Simulation summary

compound	space group	case	method	result	experimental value
orthorhombic SrCuO2	-	-	r2SCAN+U	crystal density 5.33 g/cm3; formation energy with respect to competing phases -8 meV/atom	density = 5.32 g/cm³ (single crystal, X-ray density)
K2CaP2O6	#12	-	r²SCAN	crystal density 2.82 g/cm3; formation energy with respect to competing phases -7 meV/atom; E_coh 5.17 eV/atom	-
orthorhombic perovskite samarium orthoferrite	-	-	r²SCAN	crystal density 7.27 g/cm3; formation energy with respect to competing phases -15 meV/atom	density = 7.239 g/cm³ (single crystal, X-ray density, X-ray diffraction)
TlPbSe2	#59	-	rev-vdW-DF2	crystal density 8.27 g/cm3; formation energy with respect to competing phases 24 meV/atom; electronic density of states at the Fermi level N(EF) 0.49 per eV per atom	-
Ba2MnO4	#139	-	r²SCAN	crystal density 6.33 g/cm3	-
Cu2Cr3TiS8	#166	-	r²SCAN	crystal density 4.04 g/cm3; formation energy with respect to competing phases 2 meV/atom; E_coh 4.35 eV/atom; electronic density of states at the Fermi level N(EF) 0.36 per eV per atom	-
LiNi2GaO4	#65	-	r2SCAN+U	crystal density 5.95 g/cm3	-
HoTa2N4	#63	-	r²SCAN	crystal density 11.94 g/cm3; formation energy with respect to competing phases -90 meV/atom; electronic density of states at the Fermi level N(EF) 0.15 per eV per atom	-
LaAuTe2	#156	spin-unpolarized	r²SCAN	crystal density 7.40 g/cm3; E_coh 4.09 eV/atom	-
CeOs2B2	#70	-	r²SCAN	crystal density 12.07 g/cm3; formation energy with respect to competing phases -59 meV/atom; E_coh 7.05 eV/atom; electronic density of states at the Fermi level N(EF) 0.89 per eV per atom	-
C20H19O4NS	#1	-	r2SCAN+D4	crystal density 1.41 g/cm3; formation energy with respect to competing phases 191 meV/atom	-
FePd5	#65	-	OFR2	crystal density 11.38 g/cm3; electronic density of states at the Fermi level N(EF) 0.83 per eV per atom	-
SrCu2CdSn	#8	spin-unpolarized	r²SCAN	crystal density 6.64 g/cm3; E_coh 3.03 eV/atom; electronic density of states at the Fermi level N(EF) 0.40 per eV per atom	-
Ho2Au3	#139	-	r²SCAN	crystal density 14.35 g/cm3; formation energy with respect to competing phases 23 meV/atom; electronic density of states at the Fermi level N(EF) 0.46 per eV per atom	-
pyroxene-type iron metagermanate	-	-	r2SCAN+U	crystal density 5.11 g/cm3; formation energy with respect to competing phases 8 meV/atom	-
LaNiGa	#14	-	r²SCAN	crystal density 7.13 g/cm3; formation energy with respect to competing phases -46 meV/atom; E_coh 4.42 eV/atom; electronic density of states at the Fermi level N(EF) 0.46 per eV per atom	-
Ca5Al2Si3O14	#15	-	r²SCAN	crystal density 3.74 g/cm3; formation energy with respect to competing phases 57 meV/atom; E_coh 6.24 eV/atom	-
YPd15Sn4	P4/mmm	-	r²SCAN	crystal density 11.01 g/cm3; formation energy with respect to competing phases 2 meV/atom; E_coh 4.49 eV/atom; electronic density of states at the Fermi level N(EF) 0.13 per eV per atom	-
CuAu-I Ga0.5Al0.5As	-	-	r²SCAN	crystal density 4.48 g/cm3; formation energy with respect to competing phases 4 meV/atom; E_coh 3.58 eV/atom	-
Ti3NbC4	Cmmm	-	r²SCAN	crystal density 5.66 g/cm3; formation energy with respect to competing phases 1 meV/atom; E_coh 7.29 eV/atom; electronic density of states at the Fermi level N(EF) 0.23 per eV per atom	-
Zr3Fe8Cu	#160	-	r²SCAN	crystal density 7.65 g/cm3; formation energy with respect to competing phases 73 meV/atom; E_coh 4.94 eV/atom; electronic density of states at the Fermi level N(EF) 0.70 per eV per atom	-
HfW3N4	Pm-3m	-	r²SCAN	crystal density 15.56 g/cm3; formation energy with respect to competing phases 681 meV/atom; E_coh 6.46 eV/atom; electronic density of states at the Fermi level N(EF) 0.59 per eV per atom	-
Ag3Cl2F	#139	-	r²SCAN	crystal density 5.94 g/cm3; formation energy with respect to competing phases 15 meV/atom; E_coh 2.81 eV/atom	-
ScNi2Si2	#139	-	r²SCAN	crystal density 5.29 g/cm3; E_coh 5.34 eV/atom; electronic density of states at the Fermi level N(EF) 0.676 per eV per atom	-